First-principles data

| formula | symmetry | case | functional | remark | result |
|---|---|---|---|---|---|
| Al<sub>4</sub>Nb<sub>2</sub>Lu | I4/mmm | +2% (001) biaxial strain | r2SCAN meta-GGA | - | cell volume per atom 19 A^3/atom |
| AlSBr | P21/m | on the lattice of AlSCl | HSE06+D3(BJ) | - | computed E<sub>gap</sub> 3.8 eV |
| ordered Sc<sub>2</sub>Te<sub>0.5</sub>Se<sub>2.5</sub> | C2 | ε_[100] = +3.6%, uniaxial | HSE06 hybrid DFT | - | cell volume per atom 26 A^3/atom |
| Zr8Rh | I4/mmm | on the lattice of Nb8Rh | DFT (PBEsol) | - | density of states within about 0.2 eV of the Fermi energy 1.175 states/eV per atom |
| Sn<sub>2</sub>Mg<sub>3</sub>S<sub>3</sub>Te<sub>2</sub> | R3m | - | r2SCAN meta-GGA | doubtful: it includes the strain energy of another functional's geometry | E<sub>form</sub> -0.9 eV atom⁻¹ |
| Ni<sub>5</sub>Ti | Cmmm | -1.5% (001) biaxial strain | MEAM (force field) | - | strain-induced change in total energy 4.862 meV per atom; average of the two in-plane principal stresses (tension taken as positive) -4.546 GPa |
| TaCsSb<sub>2</sub>O<sub>8</sub> | C2/m | - | DFT (PBEsol) | - | lowest Γ-point phonon frequency excluding acoustic modes (imaginary reported as negative) 30.41 cm-1; strong-absorption onset (α = 10 μm⁻¹) 3.457 eV; optical reflectance for 589 nm light 12.49 %; refractive index at 589 nm 2.093; optical constant k at λ = 589 nm 0.000; refractive index at 193 nm 1.544 |
| ordered Sc<sub>0.6</sub>Al<sub>0.4</sub>N | I-4m2 | - | DFT (PBEsol) | - | computed E<sub>gap</sub> 2.0 eV |
| SnInAg | C2/m | ε_[001] = +2%, uniaxial | r2SCAN meta-GGA | - | longest center-to-vertex distance in the Ag coordination polyhedron 2.951 Å |
| ZnSb<sub>2</sub>O<sub>6</sub> | C2/m | - | r2SCAN meta-GGA | - | average electron effective mass 0.25 mₑ |
| Cr6GaP | Pm-3 | - | DFT (PBEsol) | without LO-TO splitting | highest optical phonon frequency at Γ 365 cm-1 |
| TaV3Pt4 | Pmm2 | - | r2SCAN meta-GGA | - | cell volume per atom 15 A^3/atom |
| COTe | R3m | ε_[11-20] = +1%, uniaxial | HSE06+D3 | doubtful: the differences between the cells may be largely numerical noise or rounding | lowest Γ-point phonon frequency excluding acoustic modes (imaginary reported as negative) 68.56 cm-1 |
| K<sub>2</sub>CaSe<sub>2</sub> | P-3m1 | - | r2SCAN meta-GGA | - | cell volume per atom 32 A^3/atom |
| Fe<sub>3</sub>CrS<sub>6</sub> | R-3 | - | MACE-MPA-0 (machine-learned potential) | - | C<sub>44</sub> 32.21 GPa; Hill-averaged Poisson ratio 0.206; isotropic aggregate V<sub>P</sub> 4.433 km/s; transverse sound velocity v<sub>t</sub> of the polycrystalline aggregate 2.696 km/s; Debye characteristic temperature from elastic data 356.2 K |
| CuPt<sub>2</sub> | Fd-3m | - | r2SCAN meta-GGA | - | density of states within about 0.2 eV of the Fermi energy 0.416 states/eV per atom |
| NaLiCrO4 | I-4 | - | PET-OMat-S (machine-learned potential) | - | C<sub>44</sub> 14.71 GPa; Hill-averaged Poisson ratio 0.344; isotropic aggregate V<sub>P</sub> 4.563 km/s; transverse sound velocity v<sub>t</sub> of the polycrystalline aggregate 2.224 km/s; Debye characteristic temperature from elastic data 298.8 K |
| TaS<sub>2</sub> | P-6m2 | cell parameters taken from TaSe<sub>2</sub> | r²SCAN+D3(BJ) | - | density of states within about 0.4 eV of the Fermi energy 0.654 states/eV per atom |
| Ru2Ir9Co | P4/mmm | at 4.5 GPa | DFT (PBEsol) | - | density of states within about 0.4 eV of the Fermi energy 0.971 states/eV per atom; spin polarization near the Fermi level -0.44 %; largest local spin magnetic moment μ<sub>spin</sub> 0.497 μB |
| W<sub>3</sub>NbS<sub>3</sub>Se<sub>5</sub> | P3m1 | pressure: 1 GPa | r²SCAN+D3(BJ) | - | unit-cell parameter a 3.273 Å; lattice constant c 25.15 Å; crystallographic density D<sub>x</sub> 8.082 g/cm3; average distance from each atom to its closest neighbor 2.491 Å |
| Pd<sub>8</sub>Sc | I4/mmm | - | r2SCAN meta-GGA | - | E<sub>form</sub> -0.4 eV atom⁻¹ |
| LuTe | P-6m2 | - | HISS | - | density of states within about 0.2 eV of the Fermi energy 0.832 states/eV per atom; ⟨v<sub>F</sub>⟩ 4.558 10⁵ m/s |
| tetragonal SnSrO<sub>3</sub> | I4/mcm | ε_[110] = -2.4%, uniaxial | HSE06 hybrid DFT | - | strong-absorption onset (α = 10 μm⁻¹) 5.339 eV; optical reflectance for 589 nm light 9.429 %; refractive index at 589 nm 1.886; optical constant k at λ = 589 nm 0.000; refractive index at 193 nm 2.094; optical constant k at λ = 193 nm 0.235 |
| AgCuBa<sub>2</sub>Sb<sub>2</sub> | P-6m2 | +2% [11-20] uniaxial strain, lateral dimensions fixed | B3PW91 | - | computed E<sub>g</sub> (direct) 1.270 eV |